Simulation summary

## Pd2TlP2 (I4/mmm)
r2SCAN results
bulk modulus: 43 GPa

## Y5NbWO12 (C2, monoclinic), neutral W monovacancy, μ_W at the W-rich limit
r2SCAN results
formation energy: 2.91 eV